First-principles data

Crystal  Space group  Theory  Lowest optical phonon at the zone centre (negative if imaginary) [cm⁻¹]
CaLuAl4Ge4  P2/m  SevenNet-0 (machine-learned potential)  46.56